## Sn3Ge7Si2 [P3m1]
vdW-DF-cx results
remark: doubtful
density of electronic states g(E) within roughly 0.4 eV on either side of the Fermi level: 0.173 states/eV per atom

## Fe2Zr3Si4 [C2/m], Hf substituting for Zr (13-fold site), 1 in 9
r2SCAN results
density of electronic states g(E) within roughly 0.4 eV on either side of the Fermi level: 0.502 states/eV per atom

## Ca2IrCuN [P4/mmm], neutral calcium vacancy (V_Ca), 30-atom supercell
PBEsol results
density of electronic states g(E) within roughly 0.4 eV on either side of the Fermi level: 0.396 states/eV per atom

## fluorite-type CoSi2 [Fm-3m], Na substituting for Si, 1 in 16
PBEsol results
density of electronic states g(E) within roughly 0.4 eV on either side of the Fermi level: 0.431 states/eV per atom